Simulation summary

Compound  System  Theory  Remark  Lower limit of log10 of the uptake rate on Ru(0001) over that on fluorinated HfO2 (150 °C)  Lower limit of log10 of the uptake rate on Ru(0001) over that on fluorinated HfO2 (250 °C)  Lower limit of log10 of the uptake rate on Ru(0001) over that on fluorinated HfO2 (350 °C)  Upper limit of log10 of the uptake rate on Ru(0001) over that on fluorinated HfO2 (150 °C)  Upper limit of log10 of the uptake rate on Ru(0001) over that on fluorinated HfO2 (250 °C)  Upper limit of log10 of the uptake rate on Ru(0001) over that on fluorinated HfO2 (350 °C)
bare Ru(0001) versus amorphous HfO2 with 6.7 F per nm²  initial uptake of RuO4 with no inhibitor, precursor at 10 Pa  transition-state theory on rev-vdW-DF2//r²SCAN+rVV10 (no better than guessing on published processes)  this method missed its lab check on sticking probabilities; first steps on ideal surfaces, not a film's selectivity; one patch of a glass that a learned potential made; the limits are for a further step that takes 1 s or no time; the slab has a lower form; this approach missed its lab check on selectivity; uptake on Ru(0001) may be too high  15.3  13.2  11.7  25.0  23.4  22.3